First-principles data

Q: What does r²SCAN+rVV10 give for cubic red copper oxide (Cu₂O) (space group No. 224)?
A: The Cu EFG Vzz is -8.16 10²¹ V/m², the EFG asymmetry parameter η at Cu is 0.00, the ⁶³Cu nuclear quadrupole resonance frequency is 21.70 MHz and the ⁶³Cu quadrupole coupling constant is 43.40 MHz.

Q: What does r²SCAN give for rhombohedral As₅Cd₆Cs₂ (space group No. 160)?
A: The spin polarization of the current (negative for minority spin) is 0.0 %, the lowest plasma frequency ωp along any direction is 0.24 eV, the largest principal plasma frequency is 1.82 eV, the bulk resistivity times mean free path, ρ0λ is 66.1 10⁻¹⁶ Ω m², the best-axis resistivity scaling figure of merit ρ0 × λ is 44.6 10⁻¹⁶ Ω m² and the rms electron velocity at the Fermi level is 2.80 10⁵ m/s.

Q: What does PBEsol, at 300 K with vibrations give for CuGe2P3 (space group Imm2)?
A: The PBEsol volume at 300 K including vibrational effects is 19.15 Å3/atom.

Task: estimate the r²SCAN+rVV10 result for tetragonal AuFeSe₂ (space group No. 122) (remark: the magnetic order is undecided).
Answer: net magnetic moment μ 0.00 μB/atom

Q: What does r²SCAN give for monoclinic MgNd₂O₁₂Ti₄ (space group No. 6) (remark: 4f moments left out)?
A: The net magnetic moment μ is 0.00 μB/atom.

Q: What does r²SCAN give for monoclinic CdK₂O₇P₂ (space group No. 15)?
A: The ΔEf is -2.34 eV/atom.

Q: What does HSE give for trigonal CeIKO₆ (space group No. 149)?
A: The computed lowest direct bandgap is 3.82 eV.

Task: estimate the G0W0 with spin-orbit coupling result for tetragonal GaI₄Na (space group No. 82).
Answer: computed band gap 4.80 eV

Q: What does r²SCAN+rVV10 give for trigonal F₂NSc₂ (space group No. 164)?
A: The V/N is 12.0 Å3/atom.

Q: What does r²SCAN give for tetragonal Ce₃Li₂O₄P₂ (space group No. 139)?
A: The net magnetic moment μ is 0.00 μB/atom.

Task: estimate the r²SCAN+rVV10 result for orthorhombic Au₄SrZn (space group No. 65) (wavelength: 827, thickness: 10).
Answer: chroma 15, flat-surface solar absorptance 25 %, light transmittance τv of a layer of thickness 10 nm under daylight illumination 48 %, width of the energy window where the principal components of Re ε differ in sign 0.00 eV and ΔR between polarizations at 827 nm 20 points

Q: What does r²SCAN give for hexagonal thorium diboride (ThB₂) (space group No. 191)?
A: The width of the energy window where the principal components of Re ε differ in sign is 0.00 eV, the chroma is 7, the lightness L* is 79, the a* is 1, the color coordinate b* is -7 and the lowest plasma energy Ep over electric-field directions is 4.33 eV.